Computed values

crystal	system	functional	remark	nuclear quadrupole coupling constant C_Q of ¹⁷O [MHz]
amorphous In-Ga-Zn oxide (In:Ga:Zn = 2:1:3)	O atom (bonded to 2 In and 2 Zn; to 2 In and 1 Zn without the defect; 3.89 Å from the defect) at interstitial H (charge -1; as a hydroxyl; nearest metals Zn at 2.5 Å, In at 2.5 Å, Zn at 2.5 Å, Zn at 2.6 Å and In at 2.7 Å)	LAK on r2SCAN geometries	such values missed their lab check; a learned potential made the glass; it may ionize in a larger cell; metals trap two of the electrons, and in HSE06 such forms are almost never as stable as charge +1	2.93